{"compound": "polar orthorhombic (Pca2_1) Hf0.5Zr0.5O2, La on 6.25% of cation sites, Ti on 3.12% of cation sites, compensating O vacancies on 1.56% of O sites", "system": "0 GPa, one Zr15Hf14La2TiO63 quasirandom supercell, spatially uniform +P to −P switching, tetragonal pathway", "method": "PBEsol", "remark": "the same calculation in r2SCAN+rVV10 missed its lab check; real films switch at far lower fields", "forward intrinsic coercive field (maximum-slope estimate from the switching path) [MV/cm]": 10.8, "intrinsic switching field from the maximum slope of the energy path, backward [MV/cm]": 6.4}
{"compound": "isolated neutral Al–Zn atom pair", "system": "lowest electronic state found, positive when Zn carries the partial positive charge", "method": "scalar-relativistic r2SCAN", "dipole moment μ at an interatomic distance of 1.1 Å [D]": -0.24, "dipole moment μ at an interatomic distance of 1.2 Å [D]": -0.22, "dipole moment μ at an interatomic distance of 1.3 Å [D]": -0.17, "dipole moment μ at an interatomic distance of 1.4 Å [D]": -0.09, "dipole moment μ at an interatomic distance of 1.5 Å [D]": 0.01, "dipole moment μ at an interatomic distance of 1.6 Å [D]": 0.45}
{"compound": "adatom of S on the S face on free-standing monolayer MoSSe (Janus 2H)", "method": "rev-vdW-DF2", "remark": "not checked against measurements", "binding energy of the free neutral atom to the sheet (positive if bound) [eV]": 2.13}
{"compound": "NH2⁻ formation from NbO(NH2)2 by gas-phase DEA with loss of neutral NbO(NH2)", "method": "B2GP-PLYP-D3(BJ)//ωB97X-D3(BJ)", "remark": "not checked against measurements", "thermochemical threshold at 0 K [eV]": 3.91}
{"compound": "Ge-doped GaAs (F-43m, 6.25% of Ga sites substituted, 1.4×10²¹ cm⁻³)", "system": "periodic charge-neutral doping, pristine r2SCAN lattice constants, SOC not included", "method": "HSE06 on r2SCAN geometries", "remark": "not checked against measurements", "free-electron count per dopant": 1, "theoretical intrinsic band gap of the host material [eV]": 1.300}
{"compound": "the gas-phase dissociation TaF4(OH) → TaF3(OH) + F", "method": "B2GP-PLYP-D3(BJ)//ωB97X-D3(BJ)", "remark": "not checked against measurements", "BDE(0 K) [eV]": 6.05}
{"compound": "a-In–Ga–Zn–O with cation ratio In:Ga:Zn = 1:3:6", "system": "In atom (neighbours O at 2.08, 2.10, 2.19, 2.23, 2.25 and 2.30 Å; nearest metal Ga at 3.02 Å; 5.0 Å from the defect) at an O vacancy (charge +1; the missing O was bonded to 1 Ga and 2 Zn; nearest metals Zn at 1.7 Å, Ga at 1.7 Å, Zn at 2.3 Å, Zn at 2.6 Å and Ga at 3.3 Å)", "method": "LAK on r2SCAN geometries", "remark": "not checked against measurements; a learned potential made the glass; the isotropic part lacks core polarization; this form is never the stable one in HSE06", "isotropic ¹¹⁵In HFCC [MHz]": 22.8, "principal hyperfine parameter A_ii of ¹¹⁵In (smallest in magnitude) [MHz]": 21.4, "intermediate-magnitude principal value of the ¹¹⁵In hyperfine tensor [MHz]": 21.7, "¹¹⁵In hyperfine coupling tensor principal component (largest in magnitude) [MHz]": 25.3}
{"compound": "amorphous SiO2 film surface with an areal OH density of 4.1/nm²", "system": "reaction O-H* + SiMe2(tBu)(NMe2) → O-SiMe2(tBu)* + HNMe2 (SiMe2(tBu)(NMe2) = (tert-butyl)(dimethylamino)dimethylsilane), surface cell area 1.45 nm², p = 10 Pa", "method": "transition-state theory on ωB97M-V//r2SCAN+rVV10", "remark": "r2SCAN+rVV10 missed its lab check on sticking probabilities; a lower path may exist; one patch of a glass that a learned potential made; the slab has a lower form", "log10 of the net turnover frequency in s⁻¹ at 150 °C, neglecting competing reactions": -0.9, "log10 of the net turnover frequency in s⁻¹ at 250 °C, neglecting competing reactions": -1.4, "log10 of the net turnover frequency in s⁻¹ at 350 °C, neglecting competing reactions": -1.7, "log10 of the net turnover frequency in s⁻¹ at 450 °C, neglecting competing reactions": -1.9}
{"compound": "in-plane diffusion of the Al self-interstitial at the Σ5 (210)[001] symmetric tilt GB of CsCl-type NiAl", "method": "RPBE", "remark": "not checked against measurements; a path might leave an antisite behind; may depend on the cell's width", "E_m along [1-20] [eV]": 1.62}
{"compound": "SiC", "space_group": "P63mc", "system": "4H polytype, in tension along [2-1-13], other stresses relaxed", "method": "HSE06 on r2SCAN geometries", "remark": "the same calculation in r2SCAN missed its lab check", "ideal tensile strength estimated at the r2SCAN peak strain [GPa]": 52.9}
{"compound": "Sn-doped InAs (F-43m, 6.25% of In sites substituted, 1.1×10²¹ cm⁻³)", "system": "neutral dopant repeated periodically, cell clamped at the dopant-free r2SCAN+rVV10 lattice, SO coupling ignored", "method": "LAK on r2SCAN geometries", "remark": "not checked against measurements; the sampled k-points may miss some valleys", "Fermi level position with respect to the conduction band edge (E_F − E_c) [eV]": 1.228}
{"compound": "fluorine incorporated in place of oxygen in an amorphous In-Zn-O network (In-to-Zn ratio of 2 to 1)", "system": "site-averaged", "method": "HSE06", "remark": "a learned potential made the glass; not checked against measurements; the sites that gave a value needn't be typical", "O vacancy filling energy relative to ½F2 (q = 0 empty, q = +1 filled, E_F at the CBM, negative if exothermic) [eV]": -4.69}
{"compound": "gas-phase dissociation IrCp(CO)(PMe3)⁻ → Ir(CO)(PMe3) + Cp⁻", "method": "ωB97M-V//ωB97X-D3(BJ)", "remark": "not checked against measurements; the ion is at best metastable; a dipole-bound anion wouldn't show in this basis", "dissociation energy at 0 K [eV]": 1.64}
{"compound": "gas-phase ion-pair formation e⁻ + CF3CF=CHF → CF3CCHF⁺ (rearranged) + F⁻ + e⁻", "system": "parent molecule: (Z)-1,2,3,3,3-pentafluoropropene", "method": "r2SCAN-D4//ωB97X-D3(BJ)", "remark": "not checked against measurements", "thermochemical threshold at 0 K [eV]": 9.46}
{"compound": "Al3Zr", "space_group": "I4/mmm, #139", "system": "cobalt substituting for aluminum, Al 4c site, D0_23 structure", "method": "r2SCAN + defect scattering theory", "remark": "not checked against measurements; the functionals differ widely", "orientationally averaged specific residual resistivity (dilute limit) [μΩ cm per at.%]": 12.6, "Δρ_0,a/c in the dilute limit [μΩ cm per at.%]": 8.60, "residual resistivity increase per at.% of defects along [001], dilute limit [μΩ cm per at.%]": 20.7}
{"compound": "N_O in amorphous In-Ga-Zn-O (In:Ga:Zn = 2:3:1)", "system": "charge +1, as N bonded to an O, with O bonded to Ga at 1.91 Å, In at 2.13 Å, Zn at 2.17 Å, and N bonded to Ga at 1.98 Å, In at 2.13 Å, In at 2.28 Å", "method": "r2SCAN", "remark": "a learned potential made the glass", "oxygen–nitrogen bond length [Å]": 1.529, "highest local vibrational mode frequency of the defect (harmonic, frozen host) [1/cm]": 849, "atoms-in-molecules (AIM) charge on that oxygen atom [e]": -0.92, "atoms-in-molecules (AIM) charge on that nitrogen atom [e]": -0.92}
{"compound": "amorphous Ta2O5 film surface with an areal OH density of 4.7/nm²", "system": "reaction C3H9Si* + H2 → C3H10Si + H* at a full inhibitor layer of (dimethylamino)trimethylsilane (bound by SiMe3(NMe2) + H* → SiC3H9* + C2H7N; 3.9 per nm²), surface cell area 1.27 nm²", "method": "r2SCAN+rVV10", "remark": "this method missed its lab check on layers' densities and losses; one patch of a glass that a learned potential made; the slab has a lower form", "E_TS − E_IS, with the adsorbed state as initial state (IS) [eV]": 2.34, "E_TS relative to the separated reactants [eV]": 2.28, "ΔE, separated reactants → adsorbed products [eV]": 0.91, "energy of the separated products relative to the separated reactants [eV]": 1.45, "ΔE_rxn (separated reactants → separated products, surface annealed) [eV]": 1.33, "desorption energy E_des of the gas-phase product [eV]": 0.54}
{"compound": "the reaction Mo(N(CH3)2)4(g) + 20/3 O3(g) → Mo(s) + 8 CO2(g) + 12 H2(g) + 4 NO(g)", "method": "r2SCAN+rVV10//rev-vdW-DF2", "remark": "this method missed its lab check, putting depositions too far uphill", "ΔE_rxn (electronic) [eV]": -35.52, "reaction free energy at 200 °C with each gas at 1 bar [eV]": -47.68, "reaction free energy at 300 °C with each gas at 1 bar [eV]": -49.75, "reaction free energy at 400 °C with each gas at 1 bar [eV]": -51.85}
{"compound": "amorphous In-Ga-O with In:Ga = 3:1", "system": "Ga atom (bonded to 5 O; 2.79 Å from the defect) at interstitial H (charge -1; as a hydroxyl; nearest metals In at 2.6 Å, In at 2.6 Å, In at 2.7 Å, Ga at 2.8 Å and Ga at 2.9 Å)", "method": "r2SCAN", "remark": "such values missed their lab check; a learned potential made the glass; it may ionize in a larger cell; metals trap two of the electrons, and in HSE06 such forms are almost never as stable as charge +1", "nuclear quadrupole coupling constant C_Q of ⁷¹Ga [MHz]": 10.7, "asymmetry parameter of the nuclear quadrupole interaction": 0.87}
{"compound": "loss of one Al atom from Al(NCO) to give NCO in the gas phase", "method": "CCSD(T)//ωB97X-D3(BJ)", "remark": "not checked against measurements", "BDE(0 K) [eV]": 5.29}
{"compound": "Mo at the coincidence-site interface formed by Ru(0001) and WC-structure TaN(0001) with Ta termination", "system": "most open Ru site substituted (one solute per 1.01 nm²), 16:13 commensurate cells, misorientation 13.9°, TaN strains 2.2% and 2.2%", "method": "r2SCAN", "remark": "not checked against measurements; an idealized interface, with no sites tried inside the TaN", "energy change on moving the solute from a substitutional site in bulk Ru to the segregation site [eV]": 0.17}
{"compound": "IrO2", "space_group": "P42/mnm", "system": "Ru on Ir's site", "method": "PBEsol on r2SCAN geometries", "remark": "not checked against measurements", "heat of solution of ruthenium (references: bulk Ru and bulk Ir) [eV]": -0.80}
{"compound": "a-In–Ga–Zn–O with cation ratio In:Ga:Zn = 5:1:3", "system": "O atom (bonded to 4 In; 2.81 Å from the defect) at interstitial H (charge -1; as H on metal; nearest metals In at 2.0 Å, In at 2.1 Å, In at 2.3 Å, Zn at 2.8 Å and Ga at 3.4 Å)", "method": "r2SCAN", "remark": "such values missed their lab check; a learned potential made the glass; usually not the lowest form at this charge", "nuclear quadrupole coupling constant C_Q of ¹⁷O [MHz]": -2.94, "asymmetry parameter of the nuclear quadrupole interaction": 0.24}
{"compound": "clean (0001) surface of ruthenium", "system": "inhibitor layer of butanethiol (bound by BuSH → C4H9S* + ½ H2), supercell area 1.57 nm², surface density 0.6 molecules per nm²", "method": "r2SCAN+rVV10", "mean sulfur-ruthenium bond length to the surface [Å]": 2.30, "mean charge of a molecule's largest adsorbed fragment from Bader analysis [e]": -0.26, "change in the cell's dipole moment from the uninhibited surface (positive if its positive end points outward) [e Å]": 0.64}